DFT results

hydroxylated MgO(111), with 13.1 bridging OH per nm², band of the bend of OH bonded to three Mg (the lower in wavenumber of 2 such; 2 modes per cell) at the reacting site after the step O-H* + HfCl4 → O-HfCl3* + HCl, 0.9 nm² cell
functional: DFT (PBEsol)
remark: such values missed their lab check in r2SCAN+rVV10; the product may have lower forms; less sure, as it couples to atoms that were held
harmonic wavenumber (intensity-weighted mean): 695 cm-1

V(NMe2)4 adsorbed on bare Cu(111), associative (non-dissociative) adsorption at 1.14 nm⁻²
functional: rev-vdW-DF2
shortest bond from adsorbate N to surface Cu: 2.21 Å

gas-phase reaction In(OAc)3 → In(OAc)2 + OAc
functional: ωB97M-V//PBE0-D3(BJ)
remark: not checked against measurements
bond dissociation enthalpy at 298 K: 412.1 kJ/mol
Gibbs energy of reaction at 298 K and 1 bar: 355 kJ/mol
Gibbs energy of reaction at 500 K and 1 bar: 314 kJ/mol
Gibbs energy of reaction at 700 K and 1 bar: 274 kJ/mol

rhombohedral yttrium oxyfluoride (#166), Mo substituting for Y (MoY)
functional: DD-RSH-CAM
remark: less sure for a partly filled d or f shell; a charge may not be stable; an unsure finite-size correction; the carriers may be the host's own; the host's gap may be too wide
transition level above valence band (-4/-5): 8.39 eV
transition level below conduction band (-4/-5): 0.14 eV

H2S adsorbed on a clean 4H-SiC (11-20) slab, coverage 0.93 per nm², reacted: split into SH (on Si) and H (on C), 1 S-H bond opened
functional: r2SCAN+rVV10
remark: this method missed its lab check; other products may be lower
reactive adsorption energy from the gas (negative if exothermic): -3.09 eV

amorphous In-Ga-Zn oxide (In:Ga:Zn = 3:1:2), In atom (bonded to 5 O; 3.59 Å from the defect) at interstitial H (charge -1; as H on metal; nearest metals In at 1.7 Å, Zn at 2.4 Å, Zn at 2.4 Å, Zn at 2.5 Å and In at 2.8 Å)
functional: LAK on r2SCAN geometries
remark: such values missed their lab check, which had only other elements; a learned potential made the glass; usually not the lowest form at this charge
quadrupole coupling C_Q of ¹¹⁵In: -246 MHz

bare, unpassivated (10-10) AlN, C atom (bonded to 2 H and C, and to Al of the surface) of intact adsorbed C2H4, coverage = 1.08/nm2
functional: r2SCAN ΔSCF on r2SCAN+rVV10 geometries
remark: not checked against measurements
core-level C 1s binding-energy shift (relative to C bonded to 2 H and C in gaseous C2H4): -2.95 eV
initial-state part of the C 1s shift (relative to C bonded to 2 H and C in gaseous C2H4): -1.11 eV
final-state (screening) part of the C 1s shift (relative to C bonded to 2 H and C in gaseous C2H4): -1.84 eV

rock-salt LaTe (Fm-3m), r2SCAN structure
functional: hybrid DFT (HSE06)
remark: without dispersion, so weakly bound layers or chains may lie too far apart
product ρλ of resistivity and mean free path (constant mean free path): 13.8 ×10⁻¹⁶ Ω m²

sinoite (disilicon dinitride oxide), pair made of a N vacancy and B substituting for Si (VN–BSi), charge -1, spin 1/2, about C1 symmetry, nucleus: Si with 1 O at 1.62 Å and 3 N at 1.73 to 1.74 Å, 2.91 Å from the atom with the most spin
functional: hybrid DFT (HSE06)
remark: this charge is never the stable one; the isotropic part lacks core polarization
isotropic ²⁹Si hyperfine coupling a: -35.5 MHz
axial ²⁹Si hyperfine coupling b (A∥ = a + 2b): -1.86 MHz

CHCHCHC/Ir(211)
functional: rev-vdW-DF2
shortest bond from adsorbate C to surface Ir: 1.99 Å
C-C bond length within the adsorbate: 1.43 Å
longest C-H bond length within the adsorbate: 1.10 Å

substitutional fluorine impurity (F_O) in an amorphous oxide of In and Zn in the atomic ratio 1:2, n-type limit (EF at the CBM), chemical potentials set by ½F2 and ½O2, original first shell of the O site: Zn at 1.99 Å, In at 2.17, 2.19 and 2.35 Å
functional: hybrid DFT (HSE06)
remark: a learned potential made the glass; not checked against measurements; one site in one model
formation energy (charge +1): -1.46 eV
formation energy (charge -1): 1.33 eV

reaction [Ru(H2O)6]²⁺ + C2H7NO ⇌ [Ru(C2H7NO)(H2O)4]²⁺ + 2 H2O in aqueous solution, ligand, in any protonation state: ethanolamine
functional: LC-ωPBE-D3(BJ)/SMD//B3LYP-D4 with no outer waters
remark: the same calculation in ωB97M-V/SMD missed its lab check; the method's mean absolute error on like measurements is 8.8 log units
log10 of the binding constant at 25 °C: 13.9